With optB86b-vdW, we obtain for AsTe2 (R-3m) an energy of formation of 0.1 eV per atom.
With rev-vdW-DF2, we obtain for Zn2PbCaO2S2 (P3m1) an energy of formation of -1.6 eV per atom.